r²SCAN + SOC predicts that NbNiTe5 in Cmcm (r2SCAN structure, axes a < b < c) (remark: without dispersion, so weakly bound layers or chains may lie too far apart) has a specific Sharvin conductance, (111) plane of 0.261 ×10¹⁵ S/m².

DFT-PBEsol gives NaTl-type ZnLi in Fd-3m (remark: not checked against measurements) a specific Sharvin conductance, (001) plane of 0.905 ×10¹⁵ S/m², a specific Sharvin conductance, (110) plane of 0.879 ×10¹⁵ S/m², a specific Sharvin conductance, (111) plane of 0.906 ×10¹⁵ S/m² and an orientation-averaged ballistic conductance per unit area of 0.896 ×10¹⁵ S/m².